Pb₃ZrTi₂O₉ (No. 65) | r²SCAN | volume 13.0 Å³ per atom